DFT results

ordered Se$_{1.5}$S$_{5.5}$As (P-1, #2) by PBE+D3(BJ) → formation energy 0.16 eV per atom